Simulation summary

SrPtAl (P213) by PBEsol => enthalpy of formation -0.8 eV/atom